| compound | space group | functional | V/N [Å³/atom] |
|---|---|---|---|
| monoclinic Co₂AlBi | P2₁ | PET-MAD-S 1.6 (machine-learned potential) | 14.7 |